Simulation summary

r2SCAN with a full core hole predicts that an O atom (neighbours Ga at 1.84 Å (which has 4 O), In at 2.20 Å (6 O), In at 2.32 Å (6 O), In at 2.40 Å (5 O)) in amorphous mixed oxide of indium, gallium and zinc in the atomic proportions 2:2:1 (defect-free, quenched sample 3, 1 eV broadening, energy scale calibrated to ZnO's measured peak) (remark: not checked against measurements; a learned potential made the glass) has a peak cross-section of the O K-edge absorption (1st of 3 peaks) of 1.12 Mb, a peak cross-section of the O K-edge absorption (2nd of 3 peaks) of 1.07 Mb and a peak cross-section of the O K-edge absorption (3rd of 3 peaks) of 0.32 Mb.

DFT (r2SCAN) predicts that a Ge_Si-C_Si pair in quartz (SiO2) [P3221, No. 154] (charge 0, C1 symmetry, local vibrational mode: the 5th highest of 5, in a phonon gap) (remark: its lab check passed, but had no case like this; may lie within the host's longitudinal optical band) has an isotope shift of the harmonic wavenumber (¹³C in place of ¹²C at the defect's C) of -6.2 cm-1.

optB88-vdW//r2SCAN+rVV10 predicts that the reaction O-H* + Hf(NMe2)4 → O-Hf(NMe2)3* + HNMe2 (Hf(NMe2)4 = tetrakis(dimethylamido)hafnium) on OH-terminated amorphous TiO2 (4.1 OH nm⁻²) (1.46 nm² cell) (remark: not checked against measurements; one patch of a glass that a learned potential made) has a reaction energy (from the separated reactants to the adsorbed products) of -3.32 eV, a reaction energy (from the separated reactants to the separated products) of -1.91 eV and a desorption energy of the gaseous product of 1.41 eV.

detailed balance with unit sticking on rev-vdW-DF2 predicts that chd adsorbed on Rh(111) (chd: 1,3-cyclohexadiene) (remark: this method missed its lab check on binding energies) has a log10 of the desorption rate constant in s⁻¹ (200 °C) of -7.2, a log10 of the desorption rate constant in s⁻¹ (300 °C) of -2.7 and a log10 of the desorption rate constant in s⁻¹ (400 °C) of 0.3.

DD-PBE0 on r2SCAN geometries gives interstitial Mg in amorphous GeO2 (charge 0, mean over cells' lowest sites) (remark: not checked against measurements; a learned potential made the glass) a solution energy (against a free Mg atom) of -4.40 eV.

hybrid DFT (HSE06) predicts that interstitial W in monoclinic HfO2 [P21/c] has a distance from the W atom to its nearest neighbour, O (charge +6) of 1.86 Å, a distance from the W atom to its nearest neighbour, O (charge +5) of 1.90 Å, a distance from the W atom to its nearest neighbour, O (charge +4) of 1.86 Å, a distance from the W atom to its nearest neighbour, O (charge +3) of 2.03 Å, a distance from the W atom to its nearest neighbour, O (charge +2) of 2.05 Å and a distance from the W atom to its nearest neighbour, O (charge +1) of 2.09 Å.

rev-vdW-DF2 gives CH2NH2 adsorbed on Si-terminated ZrSi2(021) (axes c < a < b) a net Bader charge on the adsorbate of -0.62 e, a work function change on adsorption (one adsorbate per 0.92 nm²) of -0.78 eV and a highest harmonic wavenumber of the adsorbate of 3383 cm-1.

r2SCAN+rVV10 gives hydroxylated α-phase Al2O3(0001) with 15.3 bridging OH per nm², after adsorbing 1.5 HF per nm² (1.37 nm² cell) (remark: a rebuilt layer, which a real surface needn't reach; from a provisional projection) a mean H-O ICOHP (added H bonded to 1 O) of -9.13 eV and a mean H-O bond order ICOBI (added H bonded to 1 O) of 0.82.

DFT (LDA) gives a rutile (110) TiO2/GeO2 SL (1 and 3 cation planes in turn, stress-free, space group Pmm2, the ideal rutile cell's axes a ≤ b, single domain at 0 K and fixed strain) (remark: the same calculation in r2SCAN+rVV10 missed its lab check; functionals disagree on whether it's polar; the cell is polar, so this may be a frozen ferroelectric's response; undoped rutile TiO2 comes out much too soft) a mean static permittivity of 65.3, a static permittivity normal to the layers of 18.8, a static permittivity along a of 22.6, a static permittivity along b of 22.6 and a static permittivity along c of 151.

CCSD(T)//ωB97X-D3(BJ) predicts that gaseous SnH3(NHMe) (name: trihydrido(methylamido)tin) (remark: not checked against measurements; the ion is at best metastable) has an adiabatic electron affinity of -0.31 eV and an anion vertical detachment energy of 0.97 eV.

PBE0-D3(BJ)//ωB97X-D3(BJ) predicts that the gas-phase dissociative ionization e⁻ + Hthd → (CH3)3CC(O)CHC(OH)C(CH2)(CH3)2 + H⁺ + 2 e⁻ (parent molecule: 2,2,6,6-tetramethyl-3,5-heptanedione (enol)) has a thermochemical threshold energy at 0 K of 17.82 eV.

hybrid DFT (HSE06) gives a Ga vacancy decorated with 3 H near the a-Al2O3/a-InGa3Zn2O8 heterointerface (2.2 Å into the amorphous InGa3Zn2O8 from interface 1) (remark: one site in one model; includes a wider rearrangement of the stack; this method missed its lab check) a transition level above valence band of amorphous InGa3Zn2O8 (+3/+2) of 1.07 eV and a transition level above valence band of amorphous InGa3Zn2O8 (+2/0) of 1.19 eV.

G0W0@r2SCAN + r2SCAN+rVV10 relaxation energies predicts that the point defect Sn_Se in cristobalite-like GeSe2 [I-42d, No. 122] (remark: not converged with the cell's size; not checked against measurements) has a transition level above valence band (+2/0) of 0.67 eV.

r2SCAN on r2SCAN+rVV10 geometries predicts that a freestanding HfO2 membrane with (-111) faces and 6 cation layers, derived from the monoclinic P21/c polymorph (bare, doped with 1 Ce for Hf per 44 Å² cell, dopants in the middle layers) (remark: not checked against measurements) has a solution energy (taking up fluorite CeO2 and giving off monoclinic HfO2) of 1.010 eV per Ce and a magnitude of the change on doping in the vacuum-level step of 0.04 eV.

r2SCAN+rVV10 predicts that one CH4 molecule in a-SiBCN containing 8 at.% H (Si28B24N54C8H10 cell) (at one cell's bottleneck, in a ring of 7 Si, 2 B and 9 N atoms, centred 1.58 Å from the nearest atom of the undisturbed glass, closest contact H to H 1.57 Å) (remark: not checked against measurements; the glass is a bond-switching model; for the intact gas, which may also react with the glass) has a barrier to permeation (highest point of the easiest path through the glass, relative to the free gas) of 0.75 eV, a barrier to diffusion (highest point of the easiest path through the glass, relative to the lowest site) of 1.16 eV and a zero-point correction to the barrier to permeation of 0.11 eV.

scalar-relativistic r2SCAN gives a single gas-phase pair of neutral He and B atoms (lowest electronic state found, spin-unrestricted) a net number of unpaired spins (2 Å apart) of 1, a net number of unpaired spins (2.2 Å apart) of 1, a net number of unpaired spins (2.4 Å apart) of 1 and a net number of unpaired spins (2.6 Å apart) of 1.

DFT (r2SCAN) gives an O vacancy in a stack of amorphous SiO2 between W(110) electrodes with 1.8 more O per nm² (8.0 Å from the electrode's outer plane at interface 2, in the amorphous SiO2, at a site bonded to 2 Si, 8.8×10¹³ per cm²) (remark: one site in one model) a charge state at the electrode's Fermi level of 0.00 e, a number of Bader electrons that the electrode gains from the defect of 0.07 and a shortest distance across the vacancy, Si-Si of 2.46 Å.

harmonic transition-state theory on rev-vdW-DF2 gives splitting of chemisorbed SiI2N(CH3)2 into adsorbed SiIN(CH3)2 and an iodine adatom on Si-terminated NbSi2(10-12) (remark: this method missed its lab check on barriers) a log10 of the forward rate constant in s⁻¹ (200 °C) of 9.9, a log10 of the forward rate constant in s⁻¹ (300 °C) of 10.4, a log10 of the forward rate constant in s⁻¹ (400 °C) of 10.7 and a log10 of the backward rate constant in s⁻¹ (300 °C, per site at unit coverages) of 3.7.

scalar-relativistic r2SCAN gives a single gas-phase pair of neutral Mg and Cu atoms (lowest electronic state found) an energy of the next electron configuration found above the lowest (1.3 Å apart) of 0.56 eV, an energy of the next electron configuration found above the lowest (1.4 Å apart) of 0.74 eV and an energy of the next electron configuration found above the lowest (1.5 Å apart) of 0.90 eV.

DFT (r2SCAN) gives an additional Cl atom in a-Ru50Ta50 (in one cell, at the highest saddle of the easiest endless path, with nearby atoms Ru 2.24, Ta 2.32, Ta 2.36, Ta 2.37, Ru 2.68, Ta 2.92 Å away, without zero-point energy) (remark: not checked against measurements; an unconverged hop may be higher; for H in metallic glasses such barriers are mostly above the measured ones; a learned potential made the glass) an activation energy of permeation (per atom, from Cl2 gas) of 2.90 eV.

r2SCAN+rVV10 with HSE06 band edges gives Hf on In's site in zinc-blende InAs [F-43m] (in the growth that favours it most, with chemical potentials relative to the elements of -2.06 eV for Hf and -0.44 eV for In) (remark: not checked against measurements) a formation energy with Fermi level at valence band top (charge +1) of 0.95 eV and a formation energy with Fermi level in mid gap of 1.16 eV.

HSE06-D3(BJ)//r2SCAN+rVV10 gives the reaction [CH3O3S]* + HfCl4 → Cl* + [CH3O3S]HfCl3 at a full inhibitor layer of methanesulfonic acid (bound by MeSO3H + NH2* → CH3SO3* + NH3; 3.4 per nm²) on NH2/NH-terminated amorphous Si3N4 (4.3 NH2/nm², 4.3 NH/nm²) (1.16 nm² cell) (remark: not checked against measurements; from a constrained structure, not a true saddle; its edge-sharing tetrahedra may be unusually reactive; one patch of a glass that a learned potential made; the slab has a lower form) a transition-state energy (relative to the separated reactants) of 0.39 eV and an activation barrier (from the adsorbed state) of 1.90 eV.

HSE06 on r2SCAN geometries predicts that a Ga atom (bonded to 5 O; 3.11 Å from the defect) at an O vacancy (charge +2; the missing O was bonded to 3 In and 1 Zn; nearest metals In at 2.2 Å, In at 2.3 Å, In at 2.6 Å, Zn at 2.7 Å and Ga at 3.1 Å) in a-InGaZnO4 cooled at a rate of 3 × 10¹² K/s (remark: such values missed their lab check; a learned potential made the glass) has a quadrupole coupling C_Q of ⁷¹Ga of 20.9 MHz.

ωB97M-V//ωB97X-D3(BJ) predicts that the gas-phase ion-pair formation e⁻ + Hf(NMe2)(OMe) → Hf(OMe)⁺ + NMe2⁻ + e⁻ (remark: not checked against measurements) has a thermochemical threshold energy at 0 K of 9.45 eV.